Compound & Symmetry & Theory & Result \\
\hline
LaRh$_4$As$_3$ & P4/mmm, No. 123 & DFT-r2SCAN & La 5d PDOS per atom integrated over occupied states 2.1; barycentre of the filled part of the La 5d band referenced to the Fermi energy -2.95 eV; La 4f PDOS per atom integrated over occupied states 0.2; barycentre of the filled part of the La 4f band referenced to the Fermi energy -1.83 eV; Rh 4d PDOS per atom integrated over occupied states 8.2; barycentre of the filled part of the Rh 4d band referenced to the Fermi energy -3.05 eV \\
PdAg4Au & C2/m & DFT-r2SCAN & Pd 4d PDOS per atom integrated over occupied states 9.6; barycentre of the filled part of the Pd 4d band referenced to the Fermi energy -2.14 eV; Ag 4d PDOS per atom integrated over occupied states 9.9; barycentre of the filled part of the Ag 4d band referenced to the Fermi energy -4.60 eV; Au 5d PDOS per atom integrated over occupied states 9.8; barycentre of the filled part of the Au 5d band referenced to the Fermi energy -4.26 eV \\
Rb2Pu3TiO12 & R-3 & r²SCAN+U & Ti 3d PDOS per atom integrated over occupied states 1.8; titanium 3d band centre (filled states only, valence band top at zero) -3.59 eV; O 2p PDOS per atom integrated over occupied states 4.5; oxygen 2p band centre (filled states only, valence band top at zero) -2.80 eV \\
Y$_2$ZnIn$_3$ & P6$_3$/mmc, No. 194 & DFT-r2SCAN & In 5p PDOS per atom integrated over occupied states 2.4; barycentre of the filled part of the In 5p band referenced to the Fermi energy -2.64 eV \\
Mg$_2$MnRuAs$_2$ & Ibam, No. 72 & DFT-r2SCAN & Mn 3d PDOS per atom integrated over occupied states 5.7; barycentre of the filled part of the Mn 3d band referenced to the Fermi energy -3.01 eV; Ru 4d PDOS per atom integrated over occupied states 7.7; barycentre of the filled part of the Ru 4d band referenced to the Fermi energy -2.38 eV; As 4s PDOS per atom integrated over occupied states 1.7; barycentre of the filled part of the As 4s band referenced to the Fermi energy -12.13 eV \\
Ba$_2$AuZn$_6$Al & C2/m, No. 12 & DFT-r2SCAN & Al 3p PDOS per atom integrated over occupied states 3.7; barycentre of the filled part of the Al 3p band referenced to the Fermi energy -2.61 eV \\
NaTlZrF$_6$ & P$\bar{3}$1c, No. 163 & DFT-r2SCAN & F 2p PDOS per atom integrated over occupied states 5.6; fluorine 2p band centre (filled states only, valence band top at zero) -2.59 eV \\
ZnScInSe$_3$ & Cmcm, No. 63 & r²SCAN+rVV10 & Zn 3d PDOS per atom integrated over occupied states 10; zinc 3d band centre (filled states only, valence band top at zero) -7.35 eV; Sc 3d PDOS per atom integrated over occupied states 1.7; In 5s PDOS per atom integrated over occupied states 1.9; indium 5s band centre (filled states only, valence band top at zero) -3.23 eV; In 5p PDOS per atom integrated over occupied states 1.0 \\
Ac$_6$MnGe$_2$S$_{14}$ & P3, No. 143 & r²SCAN+rVV10 & Mn 3d PDOS per atom integrated over occupied states 5.3; manganese 3d band centre (filled states only, valence band top at zero) -2.57 eV; Ac 6d PDOS per atom integrated over occupied states 1.8; Ac 5f PDOS per atom integrated over occupied states 0.5; actinium 5f band centre (filled states only, valence band top at zero) -2.57 eV; Ge 4s PDOS per atom integrated over occupied states 1.2 \\
NaAu(IO$_3$)$_4$ & P2$_1$/c, No. 14 & DFT-r2SCAN & Au 5d PDOS per atom integrated over occupied states 8.8; gold 5d band centre (filled states only, valence band top at zero) -3.26 eV; I 5p PDOS per atom integrated over occupied states 2.3; iodine 5p band centre (filled states only, valence band top at zero) -5.02 eV; O 2p PDOS per atom integrated over occupied states 4.9; oxygen 2p band centre (filled states only, valence band top at zero) -2.35 eV \\
Zr$_6$CoSb$_2$ & P$\bar{6}$2m, No. 189 & DFT-r2SCAN & Zr 4d PDOS per atom integrated over occupied states 3.1; barycentre of the filled part of the Zr 4d band referenced to the Fermi energy -1.66 eV; Co 3d PDOS per atom integrated over occupied states 7.8; barycentre of the filled part of the Co 3d band referenced to the Fermi energy -1.89 eV; Sb 5s PDOS per atom integrated over occupied states 1.5; barycentre of the filled part of the Sb 5s band referenced to the Fermi energy -10.20 eV \\
ordered PtIn$_{0.5}$Ga$_{0.5}$ & P2$_1$/m, No. 11 & DFT-r2SCAN & Pt 5d PDOS per atom integrated over occupied states 9.0; barycentre of the filled part of the Pt 5d band referenced to the Fermi energy -3.50 eV; In 5s PDOS per atom integrated over occupied states 1.2; barycentre of the filled part of the In 5s band referenced to the Fermi energy -5.75 eV; In 5p PDOS per atom integrated over occupied states 1.8; barycentre of the filled part of the In 5p band referenced to the Fermi energy -3.80 eV \\
Ga7S10 & R32 & DFT-r2SCAN & Ga 4s PDOS per atom integrated over occupied states 1.0; gallium 4s band centre (filled states only, valence band top at zero) -7.37 eV; Ga 4p PDOS per atom integrated over occupied states 1.7; S 3p PDOS per atom integrated over occupied states 4.5; sulfur 3p band centre (filled states only, valence band top at zero) -2.69 eV \\
Pb$_2$HgO$_2$(SO$_4$) & P$\bar{1}$, No. 2 & r²SCAN+rVV10 & S 3p PDOS per atom integrated over occupied states 1.2; sulfur 3p band centre (filled states only, valence band top at zero) -6.80 eV; O 2p PDOS per atom integrated over occupied states 4.9; oxygen 2p band centre (filled states only, valence band top at zero) -3.19 eV \\
LiPbRhF6 & P-31c & DFT-r2SCAN & F 2p PDOS per atom integrated over occupied states 5.6; fluorine 2p band centre (filled states only, valence band top at zero) -4.46 eV \\
HoAsSe & Pnma, No. 62 & DFT-r2SCAN & Ho 5d PDOS per atom integrated over occupied states 2.0; As 4s PDOS per atom integrated over occupied states 1.7; barycentre of the filled part of the As 4s band referenced to the Fermi energy -10.85 eV; As 4p PDOS per atom integrated over occupied states 3.4; Se 4p PDOS per atom integrated over occupied states 4.6; barycentre of the filled part of the Se 4p band referenced to the Fermi energy -2.80 eV \\
SFMO & C2/m, No. 12 & r²SCAN+U & Fe 3d PDOS per atom integrated over occupied states 5.7; barycentre of the filled part of the Fe 3d band referenced to the Fermi energy -6.97 eV; Mo 4d PDOS per atom integrated over occupied states 3.5; barycentre of the filled part of the Mo 4d band referenced to the Fermi energy -5.55 eV; O 2p PDOS per atom integrated over occupied states 5.1; barycentre of the filled part of the O 2p band referenced to the Fermi energy -4.20 eV \\
C$_9$H$_{12}$Br$_2$CuN$_4$O$_3$ & P$\bar{1}$, No. 2 & r²SCAN+rVV10 & N 2p PDOS per atom integrated over occupied states 3.5; nitrogen 2p band centre (filled states only, valence band top at zero) -6.57 eV; H 1s PDOS per atom integrated over occupied states 0.6; hydrogen 1s band centre (filled states only, valence band top at zero) -6.50 eV; Br 4p PDOS per atom integrated over occupied states 5.6; bromine 4p band centre (filled states only, valence band top at zero) -1.31 eV \\
CrCo$_6$Al$_5$ & Cmmm, No. 65 & DFT-r2SCAN & Cr 3d PDOS per atom integrated over occupied states 5.1; barycentre of the filled part of the Cr 3d band referenced to the Fermi energy -1.98 eV; Co 3d PDOS per atom integrated over occupied states 8.0; barycentre of the filled part of the Co 3d band referenced to the Fermi energy -1.90 eV; Al 3p PDOS per atom integrated over occupied states 2.4; barycentre of the filled part of the Al 3p band referenced to the Fermi energy -4.14 eV \\
LaPt$_3$Ge & Cmcm, No. 63 & DFT-r2SCAN & Ge 4s PDOS per atom integrated over occupied states 1.4; barycentre of the filled part of the Ge 4s band referenced to the Fermi energy -9.84 eV; Ge 4p PDOS per atom integrated over occupied states 2.7; barycentre of the filled part of the Ge 4p band referenced to the Fermi energy -4.39 eV \\
MoPt$_{12}$Ga$_3$ & P4/mmm, No. 123 & DFT-r2SCAN & Mo 4d PDOS per atom integrated over occupied states 5.0; barycentre of the filled part of the Mo 4d band referenced to the Fermi energy -3.69 eV; Pt 5d PDOS per atom integrated over occupied states 8.9; barycentre of the filled part of the Pt 5d band referenced to the Fermi energy -3.67 eV; Ga 4s PDOS per atom integrated over occupied states 1.3; barycentre of the filled part of the Ga 4s band referenced to the Fermi energy -7.05 eV \\
Ca$_2$Ir$_2$GaAl$_3$ & Cm, No. 8 & DFT-r2SCAN & Al 3p PDOS per atom integrated over occupied states 2.3; barycentre of the filled part of the Al 3p band referenced to the Fermi energy -3.07 eV \\
SrLa$_2$In$_2$ & P4/mbm, No. 127 & DFT-r2SCAN & La 5d PDOS per atom integrated over occupied states 2.1; barycentre of the filled part of the La 5d band referenced to the Fermi energy -1.13 eV; La 4f PDOS per atom integrated over occupied states 0.1; barycentre of the filled part of the La 4f band referenced to the Fermi energy -0.64 eV; In 5s PDOS per atom integrated over occupied states 1.3; barycentre of the filled part of the In 5s band referenced to the Fermi energy -5.06 eV \\
ThRbCsCl6 & P-31c & r²SCAN+rVV10 & Cs 5p PDOS per atom integrated over occupied states 6.0; cesium 5p band centre (filled states only, valence band top at zero) -5.62 eV; Rb 4p PDOS per atom integrated over occupied states 6.0; rubidium 4p band centre (filled states only, valence band top at zero) -8.20 eV; Th 6d PDOS per atom integrated over occupied states 2.0; Th 5f PDOS per atom integrated over occupied states 0.6 \\
Cs$_2$KTe$_3$ & Cmcm, No. 63 & r²SCAN+rVV10 & Cs 5p PDOS per atom integrated over occupied states 6.0; barycentre of the filled part of the Cs 5p band referenced to the Fermi energy -9.05 eV; K 3p PDOS per atom integrated over occupied states 6.0; barycentre of the filled part of the K 3p band referenced to the Fermi energy -14.41 eV; Te 5s PDOS per atom integrated over occupied states 1.9; barycentre of the filled part of the Te 5s band referenced to the Fermi energy -10.40 eV \\
FrGd$_2$F$_7$ & Cmmm, No. 65 & DFT-r2SCAN & Gd 5d PDOS per atom integrated over occupied states 0.9; gadolinium 5d band centre (filled states only, valence band top at zero) -2.23 eV; Gd 4f PDOS per atom integrated over occupied states 7.1; gadolinium 4f band centre (filled states only, valence band top at zero) -0.66 eV; F 2p PDOS per atom integrated over occupied states 5.6; fluorine 2p band centre (filled states only, valence band top at zero) -1.49 eV \\
LaCe$_2$Ge & P2$_1$/m, No. 11 & DFT-r2SCAN & Ce 4f PDOS per atom integrated over occupied states 1.1; barycentre of the filled part of the Ce 4f band referenced to the Fermi energy -0.51 eV; Ge 4s PDOS per atom integrated over occupied states 1.3; barycentre of the filled part of the Ge 4s band referenced to the Fermi energy -7.88 eV; Ge 4p PDOS per atom integrated over occupied states 2.8; barycentre of the filled part of the Ge 4p band referenced to the Fermi energy -1.75 eV \\
(N$_2$H$_6$)(BF$_4$)$_2$ & P$\bar{1}$, No. 2 & r²SCAN+rVV10 & B 2p PDOS per atom integrated over occupied states 0.8; boron 2p band centre (filled states only, valence band top at zero) -4.04 eV; N 2p PDOS per atom integrated over occupied states 3.7; nitrogen 2p band centre (filled states only, valence band top at zero) -6.22 eV; H 1s PDOS per atom integrated over occupied states 0.4; hydrogen 1s band centre (filled states only, valence band top at zero) -6.08 eV \\
InZr$_3$Te$_6$ & P2$_1$/m, No. 11 & r²SCAN+rVV10 & In 5s PDOS per atom integrated over occupied states 1.8; barycentre of the filled part of the In 5s band referenced to the Fermi energy -3.97 eV; In 5p PDOS per atom integrated over occupied states 1.2; Zr 4d PDOS per atom integrated over occupied states 2.9; barycentre of the filled part of the Zr 4d band referenced to the Fermi energy -2.85 eV; Te 5s PDOS per atom integrated over occupied states 1.8 \\
Y4GeAs2 & I-42d & DFT-r2SCAN & Y 4d PDOS per atom integrated over occupied states 2.1; Ge 4s PDOS per atom integrated over occupied states 1.3; barycentre of the filled part of the Ge 4s band referenced to the Fermi energy -8.58 eV; Ge 4p PDOS per atom integrated over occupied states 3.2; barycentre of the filled part of the Ge 4p band referenced to the Fermi energy -2.19 eV; As 4s PDOS per atom integrated over occupied states 1.5 \\
Sc$_3$NiGa$_3$ & C2/m, No. 12 & DFT-r2SCAN & Sc 3d PDOS per atom integrated over occupied states 1.7; barycentre of the filled part of the Sc 3d band referenced to the Fermi energy -1.60 eV; Ni 3d PDOS per atom integrated over occupied states 8.8; barycentre of the filled part of the Ni 3d band referenced to the Fermi energy -1.97 eV; Ga 4s PDOS per atom integrated over occupied states 1.2; barycentre of the filled part of the Ga 4s band referenced to the Fermi energy -6.52 eV \\
ScB12H12 & C2/c & DFT-r2SCAN & Sc 3d PDOS per atom integrated over occupied states 1.6; scandium 3d band centre (filled states only, valence band top at zero) -2.70 eV; B 2p PDOS per atom integrated over occupied states 2.4; boron 2p band centre (filled states only, valence band top at zero) -6.13 eV; H 1s PDOS per atom integrated over occupied states 0.9; hydrogen 1s band centre (filled states only, valence band top at zero) -6.32 eV \\